With r2SCAN meta-GGA, we obtain for HfMnRhFe (#93) a total magnetic moment per atom of 1.13 μB per atom. Calculations on TaWCo3Cu (#160) with SOGGA11 yield a total magnetic moment per atom of 0.07 μB per atom. Calculations on CrAu5 (#65) ([010] axis strained uniaxially by -2.4%) with TM yield a total magnetic moment per atom of 0.70 μB per atom. With DFT (PBEsol), we obtain for Ru2CoPt4Ti (#123) (remark: not the ground state) a total magnetic moment per atom of 0.35 μB per atom.